Computed values

## W3C2 in R-3c
HSE06 results
E_form: 0.08 eV per atom

## Co2CrS4 in P-42m, tetragonal
r²SCAN+rVV10 results
remark: doubtful
E_form: -0.56 eV per atom

## TaW in P4/nmm, tetragonal
HSE06 results
remark: doubtful: it includes the strain energy of another functional's geometry
E_form: -0.09 eV per atom

## InLa2Te in Cmcm, orthorhombic
r²SCAN+D4 results
E_form: -1.26 eV per atom

## HfSSe5Sn2 in P3m1, trigonal
PET-OMat-S (machine-learned potential) results
remark: doubtful: it includes the strain energy of another functional's geometry
E_form: -0.70 eV per atom

## C2Cl4LuSc3 in Pm, monoclinic
SevenNet-l3i5+D3(BJ) (machine-learned potential) results
E_form: -1.69 eV per atom

## Ta3TiW4 in Pmm2, orthorhombic
PET-OMAD-S (machine-learned potential) results
E_form: 0.05 eV per atom

## AsGa4NP2 in Pm, monoclinic
HSE06 results
E_form: -0.34 eV per atom

## LiO6Pb2Sc in R3, rhombohedral
MS0 results
remark: doubtful: it includes the strain energy of another functional's geometry
E_form: -1.80 eV per atom

## AgLiSb2Sr2 in P-6m2, hexagonal
HSE06 results
remark: doubtful: it includes the strain energy of another functional's geometry
E_form: -0.97 eV per atom

## Au4GaHg3Mg4 in P-43m, cubic
r2SCAN results
E_form: -0.32 eV per atom

## HfSeH2 in Pmn21
HSE06 results
E_form: -0.87 eV per atom

## AlAs2Ga3N2 in Cmm2, orthorhombic
PBEsol results
E_form: -0.25 eV per atom

## CdN2Si in R-3m, rhombohedral
PET-OMat-S (machine-learned potential) results
E_form: 0.41 eV per atom

## Ru3Sc2Sn in P-3m1, trigonal
LAK results
remark: doubtful: it includes the strain energy of another functional's geometry
E_form: -0.56 eV per atom

## CsNaSb2Zn2 in P-3m1, trigonal
LAK results
remark: doubtful: it includes the strain energy of another functional's geometry
E_form: -0.45 eV per atom

## CaLaS2 in R-3m, rhombohedral
rev-vdW-DF2 results
E_form: -2.31 eV per atom

## Pt5V in Cmmm, orthorhombic
r2SCAN results
E_form: -0.39 eV per atom

## YZnNiGe2 in I-4m2
LDA results
remark: doubtful: it includes the strain energy of another functional's geometry
E_form: -0.62 eV per atom

## CdCu4Sc in F-43m, cubic
LDA results
E_form: -0.27 eV per atom

## thallium niobate (TlNbO3) in P4mm, tetragonal
MACE-MPA-0 (machine-learned potential) results
remark: doubtful: it relaxed to a cell whose proportions differ from the given one's by over 8%
E_form: -2.17 eV per atom

## ZnNi2Cu3 in P6/mmm
r2SCAN results
E_form: 0.14 eV per atom

## CSc5 in R-3m, rhombohedral
LDA results
remark: doubtful: it includes the strain energy of another functional's geometry
E_form: -0.20 eV per atom

## HfZr2Au in P4/mmm
RPA@r²SCAN results
E_form: -0.32 eV per atom